{"formula": "Cu(C₄H₄N₂)(NO₃)₂·2H₂O", "sg": "C2/c", "xc": "r2SCAN+rVV10", "Debye-averaged speed of sound [km s⁻¹]": 2.74, "highest acoustic velocity v_max over all propagation directions [km s⁻¹]": 5.54, "minimum acoustic velocity v_min over all propagation directions [km s⁻¹]": 1.83, "polycrystalline specific acoustic impedance ρv_L [MRayl]": 10.3, "Cahill's glass limit of the phonon thermal conductivity at room temperature [W/m·K]": 1.10}
{"formula": "Ge1 O6 Sr1 Te1", "sg": "P312", "xc": "r²SCAN", "Debye-averaged speed of sound [km s⁻¹]": 3.56, "highest acoustic velocity v_max over all propagation directions [km s⁻¹]": 7.12, "minimum acoustic velocity v_min over all propagation directions [km s⁻¹]": 2.59, "polycrystalline specific acoustic impedance ρv_L [MRayl]": 31.3, "Cahill's glass limit of the phonon thermal conductivity at room temperature [W/m·K]": 1.06}